ThB₂C (R3̄m)
functional: r²SCAN
total magnetic moment per atom: 0.0 μB/atom

WMnP (Pnma)
functional: r²SCAN
total magnetic moment per atom: 0.0 μB/atom

Hf(CN2)2 (C2/m)
functional: r²SCAN
total magnetic moment per atom: 0.0 μB/atom

ZrMoB₂ (Amm2)
functional: r²SCAN
total magnetic moment per atom: 0.0 μB/atom

Ac4PtTl12 (Im-3m)
functional: r²SCAN
total magnetic moment per atom: 0.0 μB/atom

BaAgCoF₆ (I4̄)
functional: r²SCAN+U
total magnetic moment per atom: 0.0 μB/atom

KC₂N₂ (Immm)
functional: HSE06+D3
total magnetic moment per atom: 0.0 μB/atom

Li₃PdHF₂ (R3̄m)
functional: r²SCAN
total magnetic moment per atom: 0.0 μB/atom